Computed values

Formula  Space group  Method  V/N [Å³ per atom]
MoSnSe4  Imm2  rev-vdW-DF2  23.9